formula & symmetry & case & theory & remark & result \\
\hline
MoReS$_4$ & #8 & isolated sheet, 2-layer-thick film & PBE+D3(BJ) & - & work function Φ 4.39 eV \\
InSb3Se3Te3 & Pm & sheet, 2 layers & PBE+D3(BJ) & doubtful & CBM depth below vacuum 4.95 eV \\
O$_4$TaW & #113 & neutral O monovacancy (V$_{\mathrm{O}}$) (next to 2 Ta and 1 W), supercell of 24 atoms & optB88-vdW & - & D(E) averaged from about 0.4 eV below to about 0.4 eV above E$_F$ 0.382 states/eV per atom \\
GeSi$_6$Sn$_5$ & #157 & - & GFN1-xTB (tight binding) & - & mean atomic volume 26.3 Å³ per atom \\